Simulation summary

With one-shot HSE06 on r²SCAN+rVV10 orbitals and geometries, we obtain for an isolated slab with 4 metal-atom layers built from bulk non-polar Pbcn ZrO2 in the (010) orientation (indices defined for lattice constants 5.0, 5.6, 5.2 Å, nothing adsorbed) (remark: this method missed its lab check; the Pbcn crystal isn't quite a minimum; it may have no barrier to the lower form; only metastable; the k-mesh can miss a band edge) an E_vac − E_VBM(bulk) averaged over both surfaces of 5.94 eV.

With r²SCAN+rVV10, we obtain for a freestanding (100)-oriented antipolar Pbca HfO2 thin film with a thickness of 6 cation layers (indexed with a = 10.0 Å, b = 5.2 Å, c = 5.0 Å, 1 × (3 O → 2 N) per face per 26 Å² cell) (remark: not checked against measurements; the k-mesh can miss a band edge) a two-surface average ionization energy (IE) of 6.60 eV, an electron affinity averaged over both surfaces of 3.27 eV and a theoretical band-gap energy (counting any surface states) of 3.33 eV.